Crystal & Space group & Method & K0 [GPa] \\
\hline
Bi4InLa2 & #115 & r²SCAN+rVV10 & 50 \\
Ga3RhMg4 & #25 & DFT (r2SCAN) & 66 \\
Tm2GeTe & #166 & r²SCAN+rVV10 & 70 \\
1T-NiLi2O2 & - & r²SCAN+U & 129 \\
MgSb2Se4 & #12 & r²SCAN+rVV10 & 28 \\
melilite-type ZnCa2Ge2O7 & - & DFT (r2SCAN) & 88 \\
Sc3CBi & #221 & DFT (r2SCAN) & 99 \\
Mo2Si & #70 & DFT (r2SCAN) & 261 \\
Zn2SrBa2P4 & #12 & DFT (r2SCAN) & 53 \\
Ti6Ni7 & R-3m & DFT (r2SCAN) & 179 \\
thortveitite-type V2Cd2O7 & - & DFT (r2SCAN) & 95 \\
InMgY & #194 & DFT (r2SCAN) & 56 \\